First-principles data

DFT (PBEsol) run on SiO₂(101) (α-cristobalite, 4.9 single silanols/nm²), band of the Si-O stretch of O bonded to Hf and Si (mixed with the Hf-O stretch of O bonded to Hf and Si; one mode per cell) at the reacting site before the step O-Hf(C5H5)(NMe2)2* → O-HfH(C5H5)(NMe2)* + MeN=CH2 (earlier: HfCp(NMe2)3 binds at O-H and loses NMe2 as HNMe2), A_cell = 1.6 nm² (remark: not checked against measurements) finished: infrared intensity per cell for polarization perpendicular to the surface = 140 km/mol